- Pd2MgAl (P4/mmm): MS1 (remark: doubtful: the cell and its end members may not have kept one structure) ΔH_mix relative to PdAl (Pm-3m) and PdMg (Pm-3m) -19.87 meV/atom